| formula | symmetry | theory | L* | CIELAB a* | CIELAB b* (+ yellow, − blue) | C*ab |
|---|---|---|---|---|---|---|
| V5Mn3 | P4/mmm | DFT-r2SCAN | 79 | 0.00 | 1 | 1 |
| CeRh3B2 | P6/mmm | DFT-r2SCAN | 77 | 3 | 3 | 4 |
| MgZr2S4 | P2/m | DFT-r2SCAN | 47 | -4 | -24 | 25 |
| SrIr2 | Fd-3m | DFT-r2SCAN | 88 | -3 | 5 | 6 |
| La2AgAu | Pm | DFT-r2SCAN | 80 | 3 | 16 | 17 |
| ZrAg2Au | I-4m2 | DFT-r2SCAN | 73 | 2 | 5 | 5 |
| HfTiAs | P4/nmm | DFT-r2SCAN | 75 | 5 | -1 | 5 |
| Y8Pd24Al | Pm-3m | DFT-r2SCAN | 80 | -3 | 3 | 4 |
| Ba2ZnTaO6 | Fm-3m | DFT-r2SCAN | 22 | -7 | -19 | 20 |
| V2MnCoIr2Al2 | P-4m2 | DFT-r2SCAN | 75 | 1 | -6 | 6 |
| Hf3C2S | P63/mmc | DFT-r2SCAN | 75 | -2 | 11 | 11 |
| BaAgZnSn2 | I-4m2 | DFT-r2SCAN | 78 | -3 | -3 | 4 |
| FeRuSi2 | Pmma | DFT-r2SCAN | 72 | -2 | -2 | 3 |
| ScNi2As2 | P4/nmm | DFT-r2SCAN | 78 | 3 | 8 | 8 |
| SrNiIr2Ga4 | R-3m | DFT-r2SCAN | 79 | 6 | 8 | 10 |
| Cu2IrGa | F-43m | DFT-r2SCAN | 81 | -1 | 8 | 8 |